First-principles data

SiPOx glass (Si:P = 77:23) by DFT (r2SCAN) (remark: a learned potential made the glass) => static dielectric constant 4.09